compound & space group & system & theory & remark & result \\
\hline
[Ni(NO₃)(H₂O)₅]⁺ cation in water & - & octahedral, triplet, ligand bound by 1 O; ligand, in any protonation state: nitrate & ωB97M-V/SMD//B3LYP-D4 with no outer waters & - & Ni-O(ligand) bond order (Wiberg) 0.17; smallest WBI between Ni and a coordinated water molecule 0.16; maximum Ni–OH₂ Wiberg bond index 0.17 \\
gas-phase dissociative electron attachment e⁻ + SnCl(NMe2) → SnCl + NMe2⁻ & - & - & ωB97M-V//ωB97X-D3(BJ) & not checked against measurements & 0 K thermochemical limit for the reaction 2.26 eV \\
breakup of the free negative ion TiBr₂⁻ into TiBr⁻ and Br fragments & - & - & ωB97M-V//ωB97X-D3(BJ) & not checked against measurements; a ground state's spin is unsure & reaction energy for dissociation at 0 K 4.47 eV \\
isolated neutral Au–Au atom pair & - & head-on impact, CM-frame energies, lowest electronic state obtained & scalar-relativistic PBE0 & not checked against measurements & r_min(E = 1 eV) 2.027 Å; r_min(E = 3 eV) 1.940 Å; r_min(E = 10 eV) 1.773 Å; r_min(E = 30 eV) 1.561 Å; r_min(E = 100 eV) 1.294 Å; r_min(E = 300 eV) 1.041 Å \\
indium-doped wurtzite AlN (8.33% of cation sites) & - & (0001) film, εxx = εyy = -2%, single SQS cell (Al₄₄In₄N₄₈) & r2SCAN+rVV10 & - & average volume per cation 20.86 Å^3; ratio of lattice constants c/a 1.656; u_avg (wurtzite internal parameter) 0.3756; in-plane film stress, averaged over the two in-plane directions (tensile > 0) -10.0 GPa \\
gaseous SiMe2(OEt) & - & name: ethoxodimethylsilicon & B2GP-PLYP-D3(BJ)//ωB97X-D3(BJ) & not checked against measurements & vertical ionization potential 7.10 eV; IE_ad 5.83 eV; EA_v 0.25 eV; EA_ad 0.87 eV; anion vertical detachment energy 1.52 eV \\
methylated amorphous SiO2 (a model of SiOCH), with 2.8 Si-CH3 and 1.4 OH per nm² & - & bis(cyclopentadienyl)ruthenium adsorbed, 1.45 nm² cell & rev-vdW-DF2//r2SCAN+rVV10 & not checked against measurements; one patch of a glass that a learned potential made; the slab may have a lower form & adsorption energy for molecular (undissociated) adsorption, negative if favorable -0.66 eV \\
bare (0001) face of ruthenium & - & reaction Ru(dmbd)(CO)3 → Ru(dmbd)(CO)2* + CO* (Ru(dmbd)(CO)3 = tricarbonyl(2,3-dimethylbutadiene)ruthenium) at a full inhibitor layer of acetic acid (bound by AcOH → C2H3O2* + ½ H2; 7.6 per nm²), lateral cell area 1.57 nm², under 10 Pa of gas & transition-state theory on rev-vdW-DF2//r2SCAN+rVV10 & not checked against measurements; a surface atom is drawn up, over an unknown barrier; from a constrained structure, not a true saddle; other bonds change too; the final products' energy is unknown; the inhibitors move aside, over an unknown barrier; the top may be a constrained point on the way into the layer; with estimated vibrations & base-10 logarithm of the per-site net rate in s⁻¹ at 150 °C, assuming no competing reactions -63.5; base-10 logarithm of the per-site net rate in s⁻¹ at 250 °C, assuming no competing reactions -51.9; base-10 logarithm of the per-site net rate in s⁻¹ at 350 °C, assuming no competing reactions -44.0 \\
tantalum & Im3̄m & (6 5 1̄) free surface, off-cut from (110), not reconstructed & LDA on rescaled PBEsol geometries & not checked against measurements & surface energy σ 2.81 J m-2 \\
Co(0001) with adsorbed AlHCl₂ & - & - & detailed balance with unit sticking on rev-vdW-DF2 & this method missed its lab check on binding energies; a bond is so stretched that an adsorbate may be little more than its pieces; some starts fell apart, so it may be short-lived & log₁₀ of the desorption rate coefficient in s⁻¹ at 200 °C -2.2; log₁₀ of the desorption rate coefficient in s⁻¹ at 300 °C 1.0; log₁₀ of the desorption rate coefficient in s⁻¹ at 400 °C 3.2 \\
SiF-covered Ni/Si-terminated NiSi(111) & - & lateral cell area: 1.16 nm² & rev-vdW-DF2 & lies above a mixture of thinner and denser layers in rev-vdW-DF2 & work function for an areal density of 5.2 adsorbates per nm² 5.79 eV; average QTAIM (Bader) charge per adsorbate at 5.2 nm⁻² 0.05 e \\
clean GaAs(001) β2(2×4) & - & reaction In(CH3)3(g) → In(CH3)2* + CH3* (dissociative adsorption; In(CH3)2 goes to the As atom and CH3 to the Ga atom) at a threefold atom at the trench's edge and the dimer atom that it bears (bare Ga and bare As), lateral cell area of 2.55 nm² & ωB97M-V//r2SCAN+rVV10 & not checked against measurements & adsorption energy before reaction (negative if bound) -0.75 eV; E(product) − E(separated reactants) -1.89 eV \\
Sn-doped anatase TiO₂ (5 Sn replacing Ti per 8 f.u.) & - & single SQS, zero stress, space group P2, ideal anatase axes with a ≤ b & LDA & the same calculation in PBEsol on the r2SCAN+rVV10 structure missed its lab check & optical relative permittivity parallel to a 4.76; high-frequency relative permittivity ε∞ in the b direction 4.76; c-axis electronic dielectric constant 4.79 \\
AlBr adsorbate on Al₃Ti(110), Al-terminated & - & - & detailed balance with unit sticking on rev-vdW-DF2 & this method missed its lab check on binding energies & log₁₀ of the desorption rate coefficient in s⁻¹ at 200 °C -5.8; log₁₀ of the desorption rate coefficient in s⁻¹ at 300 °C -2.1; log₁₀ of the desorption rate coefficient in s⁻¹ at 400 °C 0.5 \\
wurtzite-structure AlN with an overall cation-site Sc fraction of 33.3% and the dopants filling adjacent cation layers along c in turn & - & zero stress, Al₃₂Sc₁₆N₄₈ supercell, homogeneous polarization switching via the layered hexagonal phase & r2SCAN+rVV10 & - & V‡ per cation site 22.29 Å^3; c/a (TS) 1.312; computed band gap (at the transition state) 2.91 eV \\
isolated Be⁰–Mg⁰ atom pair & - & classical trajectories on the repulsive branch of the lowest potential curve found, at the stated c.m. energy & scalar-relativistic r2SCAN & not checked against measurements & momentum-transfer cross section at 100 eV 1.46 Å²; momentum-transfer cross section at 300 eV 0.700 Å²; momentum-transfer cross section at 1000 eV 0.245 Å²; momentum-transfer cross section at 3000 eV 0.0763 Å² \\
bare Cu(111) versus amorphous HfO2 with 6.7 OH per nm² & - & initial uptake of methoxo(methyl)bis(methylcyclopentadienyl)hafnium after the inhibitor bis(dimethylamino)dimethylsilane (100 Pa; a layer with a one-molecule gap in each cell wherever it stays), precursor at 10 Pa & transition-state theory on rev-vdW-DF2//r2SCAN+rVV10 (no better than guessing on published processes) & this method missed its lab check on sticking probabilities; first steps on ideal surfaces, not a film's selectivity; one patch of a glass that a learned potential made; the limits are for a further step that takes 1 s or no time; this approach missed its lab check on selectivity; uptake on Cu(111) may be too high; uptake on HfO2 is rough & minimum log10 ratio of the uptake rate on Cu(111) to that on HfO₂ at 150 °C -3.0; minimum log10 ratio of the uptake rate on Cu(111) to that on HfO₂ at 250 °C -2.1; minimum log10 ratio of the uptake rate on Cu(111) to that on HfO₂ at 350 °C -1.5; upper bound of log_10(r_Cu(111)/r_HfO₂), r = uptake rate, at 150 °C 5.3; upper bound of log_10(r_Cu(111)/r_HfO₂), r = uptake rate, at 250 °C 4.6; upper bound of log_10(r_Cu(111)/r_HfO₂), r = uptake rate, at 350 °C 4.2 \\
SiO2 on Si(001) under 1.5% biaxial compression & - & O atom (bonded to 2 Si at 1.61 to 1.68 Å with an angle of 131°; 3.1 Å from the defect's centre; 1.5 Å into the amorphous SiO2 from the interface) at a Si dangling bond (backed by three Si, a centre of the Pb family) (charge -1; 0.7 Å into the Si from the interface) in a stack & PBEsol ΔSCF on HSE06 geometries & atoms' shifts narrowly missed their lab check; one small model of the interface & EB(O 1s, with defect) − EB(O 1s, same atom without defect) -0.59 eV; O 1s initial-state shift referenced to the same atom without the defect -0.54 eV; screening part of the defect-induced O 1s core-level shift (same atom, with vs. without the defect) -0.05 eV \\
electron-impact ion-pair formation from gas-phase ScCl₃(PH₃) giving ScCl₂(PH₃)⁺ and Cl⁻ & - & - & r2SCAN-D4//ωB97X-D3(BJ) & not checked against measurements & 0 K thermochemical limit for the reaction 7.93 eV \\
InGaZnO₄ quenched into the amorphous state at 3 K ps⁻¹ & - & Ga atom (bonded to 4 O at 1.79 to 1.89 Å), no defects, quench #5 & HSE06 on r2SCAN geometries & such values missed their lab check; a learned potential made the glass & ⁷¹Ga quadrupolar coupling constant C_Q -21.2 MHz \\
isolated O⁰–Sn⁰ atom pair & - & for the lowest-energy unrestricted determinant found & scalar-relativistic r2SCAN & - & net number of unpaired electrons at 0.5 Å 2; net number of unpaired electrons at 0.6 Å 2; net number of unpaired electrons at 0.7 Å 2; net number of unpaired electrons at 0.8 Å 2; net number of unpaired electrons at 0.9 Å 2; net number of unpaired electrons at 1 Å 2 \\
bare W(110) & - & reaction HfCp(NMe2)3 → C11H22HfN3* + H* (by C-H scission; HfCp(NMe2)3 = (cyclopentadienyl)tris(dimethylamido)hafnium) at a full inhibitor layer of trimethoxy(propyl)silane (bound by Si(nPr)(OMe)3 → SiC5H13O2* + CH2O* + ½ H2; 2.0 per nm²), less one molecule per cell,, 1.48 nm² cell, gas at 10 Pa & transition-state theory on rev-vdW-DF2//r2SCAN+rVV10 & not checked against measurements; assumes that the H is carried off; the reference layer relaxed to a lower form; with estimated vibrations & base-10 logarithm of the per-site net rate in s⁻¹ at 150 °C, assuming no competing reactions 4.1; base-10 logarithm of the per-site net rate in s⁻¹ at 250 °C, assuming no competing reactions 3.4; base-10 logarithm of the per-site net rate in s⁻¹ at 350 °C, assuming no competing reactions 1.8 \\
vitreous TiO₂ & - & one H2 molecule, lowest-energy solute site in one amorphous cell, centred 2.29 Å from the nearest atom of the solute-free host, minimum solute–host separation r(H–O) = 2.23 Å & rev-vdW-DF2 on r2SCAN+rVV10 geometries & not checked against measurements; a learned potential made the glass & energy of solution from the gas phase (negative if energetically favourable) 0.24 eV \\
gas-phase reaction e + AlF₂I → AlFI + F⁺ + 2e & - & - & r2SCAN-D4//ωB97X-D3(BJ) & not checked against measurements & 0 K thermochemical limit for the reaction 23.93 eV \\
tungsten carbide & P6̄m2 & V_W–O complex, 5 W and 1 C around the O atom, C of the host moved out of lattice position & RPBE on rescaled r2SCAN geometries & not checked against measurements & binding energy Eb between the vacancy and the O interstitial (zero-point vibrations omitted, positive if binding is favourable) 4.03 eV; O–vacancy binding energy (relative to interstitial O, positive for attraction, with r2SCAN ZPE correction) 4.08 eV \\
amorphous HfO2 with 6.7 OH per nm² & - & dimethylbis(methylcyclopentadienyl)hafnium adsorbed on a full inhibitor layer of (dimethylamino)trimethylsilane (bound by SiMe3(NMe2) + H* → SiC3H9* + C2H7N; 2.5 per nm²), less one molecule per cell,, 1.19 nm² cell, gas at 10 Pa & transition-state theory on HSE06-D3(BJ)//r2SCAN+rVV10 & not checked against measurements; one patch of a glass that a learned potential made; with estimated vibrations & log10(equilibrium coverage) of the molecularly adsorbed species at 250 °C, as a fraction of sites and with reactions neglected -2.9 \\
transition state for gas-phase oxidative addition of NH₃ to MoI₄ to give MoH(NH₂)I₄ & - & triplet channel & ωB97X-D3(BJ) & - & r_N–H (breaking bond) 1.83 Å; N-H Mayer bond order (breaking bond) 0.11; interatomic distance R(Mo-N) of the incipient bond 2.10 Å; Mayer bond order (MBO) of the Mo–N bond being formed 0.64; interatomic distance R(Mo-H) of the incipient bond 1.66 Å; Mayer bond order (MBO) of the Mo–H bond being formed 0.75 \\
an O vacancy with added H near the interface of amorphous Al2O3 on bixbyite In2O3(001) & - & 1.2 Å into the amorphous Al2O3 from interface 1 & HSE & one site in one model; a lower structure may be missing; the passivant doesn't stay bonded at the defect; includes a wider rearrangement of the stack; its depth differs with its charge; not checked against measurements & binding energy (positive if bound) relative to interstitial H 4.9 Å into the amorphous Al2O3 (Fermi level at the VBM of bixbyite In2O3) 0.59 eV; binding energy (positive if bound) relative to interstitial H 4.9 Å into the amorphous Al2O3 (Fermi level at the CBM of bixbyite In2O3) 0.59 eV \\
gas-phase dissociation SiMe2(SH) → SiMe2 + SH & - & - & CCSD(T)//ωB97X-D3(BJ) & not checked against measurements & bond dissociation energy at 0 K 2.81 eV \\
oxygen vacancy in amorphous mixed In–Zn oxide, metal ratio In:Zn = 1:5 & - & mean across 8 O positions with 4-fold coordination by Zn & HSE & a learned potential made the glass; probably too shallow; leaves out levels buried in the valence band; some of its traps are shallow in r2SCAN, and may ionise in a larger cell & filled KS defect level referenced to the conduction-band minimum, charge 0 -0.93 eV \\
Ni₂Al₃ & P3̄m1 & randomly located aluminum vacancy defects (V_Al), 12.0 defects per 100 lattice sites, i.e. 20% of the Al sublattice & GGA-PBEsol & the lattice partly rebuilt itself on relaxing; a cell changed shape, which a film might not allow & typical Ni–Ni nearest-neighbor distance 2.53 Å; typical dNN(Ni→Al) 2.38 Å; typical Al–Al nearest-neighbor distance 2.69 Å \\
complex formation step CH₄N₂O + [Ga(H₂O)₆]³⁺ ⇌ [Ga(CH₄N₂O)(H₂O)₅]³⁺ + H₂O in aqueous medium & - & ligand, in any protonation state: urea & LC-ωPBE-D3(BJ)/SMD//B3LYP-D4 with no outer waters & the same calculation in ωB97M-V/SMD missed its lab check; the method's mean absolute error on like measurements is 8.8 log units & base-10 logarithm of the binding constant K at 25 °C 3.0 \\